single interstitial Ag atom in a-In$_{2}$O$_{3}$, charge: +2, configurational average over supercells by r2SCAN (remark: a learned potential made the glass) -> QTAIM charge of Ag at the start of migration 0.86 e, total spin moment at the initial state (IS) of the hop 1 μ_B, d$_{NN}$(Ag) in the initial state of migration 2.14 angstrom, strain energy of the amorphous host at the initial state of the hop 2.46 eV
NbB2 (P6/mmm), Ag on Nb's site by r2SCAN -> net Bader charge of silver 0.37 e, μ(Ag) 0 μ_B, Ω$_{rel}$ 2.8 Å^3, minimum Ag-B distance 2.46 angstrom, minimum Ag-Nb distance 3.07 angstrom